| Crystal | Symmetry | System | Theory | Result |
|---|---|---|---|---|
| rutile-type tantalum(IV) oxide | - | - | SCAN+rVV10 | density of states within about 0.2 eV of the Fermi energy 0.350 states/eV per atom |
| SbRh3 | Pm-3m | -2.4% biaxial strain in the (001) plane | HISS | density of states within about 0.2 eV of the Fermi energy 0.215 states/eV per atom; mean Fermi speed 5.128 10⁵ m/s; E_strained − E_unstrained 24.19 meV atom⁻¹; average in-plane normal stress (+ tensile, − compressive) -11.47 GPa |